{"compound": "In2GaAl2As5", "space_group": "I-4m2", "method": "DFT-r2SCAN", "volume [Å³/atom]": 25}